Q: What does DFT (PBEsol) give for the (10-11) surface of Ni6ZnGa8 [R-3] (11.1 Å film)?
A: The surface energy per unit area is 1.77 J/m^2.

Q: What does r2SCAN meta-GGA give for the (110) surface of Ta2WMo [P4/mmm] (9.1 Å film)?
A: The surface energy per unit area is 2.93 J/m^2.